crystal, case, method, remark, "core-level C 1s binding energy (from the vacuum level of the adsorbate-free surface, calibrated to one measured line) [eV]"
amorphous SiO2 bearing 4.1 OH groups per square nanometer, "C atom (in C8H20HfN2; bonded to 2 H, N and C; one of 4 alike) of the adsorbed product of the step O-H* + O-Hf(NEt2)3* → (O)2Hf(NEt2)2* + HNEt2 (earlier: Hf(NEt2)4 binds at O-H and loses NEt2 as HNEt2), θ = 0.69 nm⁻²", r²SCAN ΔSCF on r²SCAN+rVV10 geometries, "its lab check passed, but had no case like this; one small patch, and a learned potential made the glass; the surface is metastable, as it has a lower form; the product may have lower forms", 290.58